formula	symmetry	functional	calculated band gap [eV]
hexagonal Ga2SeS	P-6m2	GW (G0W0 from PBE)	1.96